Crystal	Space group	System	Functional	Remark	Atomic volume [A^3/atom]
orthorhombic Ga2Al3PAs4	Imm2	-	MACE-MPA-0 (machine-learned potential)	-	22.9
MgAlInSiO6	R3	-	HSE	-	9.6
trigonal In3Y4BN8	P3m1	pressure: 2.5 GPa	GGA-PBEsol	-	15.4
tetragonal ZnRhSi2	P4/nmm	-	SevenNet-l3i5 (machine-learned potential)	-	14.5
monoclinic Nb3MoAs6	Cm	pressure: 3 GPa	GGA-PBEsol	-	17.6
PtPd3Co4	I4/mmm	-	PET-OMat-S (machine-learned potential)	-	13.3
tetragonal Ni5FeCo4	P4/mmm	-	r²SCAN	-	11.0
cubic Cs2InCrI6	Fm-3m	-	r²SCAN	not the ground state	43.2